Simulation summary

Task: estimate the DFT-r2SCAN result for an O atom (bonded to 1 In and 2 Zn; 1.68 Å from the defect) at interstitial H (charge +1; as a hydroxyl; nearest metals Zn at 2.4 Å, Zn at 2.4 Å, In at 2.6 Å, Zn at 2.7 Å and In at 2.9 Å) in amorphous InGaZnO4 quenched at 3 K/ps (remark: such values missed their lab check; a learned potential made the glass).
Answer: ¹⁷O quadrupolar coupling constant C_Q -3.49 MHz and η (EFG) 0.87